Calculated properties

[r2SCAN] B2 CoAl (Pm-3m): average volume per atom = 11.3 A^3/atom
[MACE-MPA-0 (machine-learned potential)] TaPd2Ga (P4/mmm): average volume per atom = 15.6 A^3/atom
[LDA] SrGe₂S₃ (P3̄m1, #164): bulk modulus B = 70 GPa
[HISS] In₅N₂PAs₂ (R3m, #160), +1.6% biaxial strain in the (0001) plane: D(E) averaged from about 0.2 eV below to about 0.2 eV above E_F = 0.047 states/eV per atom, E_strain = 5.315 meV atom⁻¹, average in-plane normal stress (+ tensile, − compressive) = 2.406 GPa
[rMS-RPBEl] Hf₂Zr₂P (P3̄m1, #164): formation energy from the elements = -0.43 eV/atom
[HSE06] In₄S₃ (R3̄m, #166): formation energy from the elements = -0.39 eV/atom
[r2SCAN] Pt10InSn (C2/m): mean In–neighbor distance (12 nearest neighbors) = 2.831 angstrom, mean Sn–neighbor distance (12 nearest neighbors) = 2.826 angstrom
[PBEsol] LaTiNi₂ (Amm2, #38): mean Fermi velocity ⟨v_F⟩ = 2.401 10⁵ m/s, G_VRH = 19.53 GPa, Hill-averaged Young's modulus = 54.02 GPa, isotropically averaged Drude plasma energy = 3.509 eV, orientation-averaged ρλ product = 11.90 10⁻¹⁶ Ω m², Poisson's ratio (Hill) = 0.383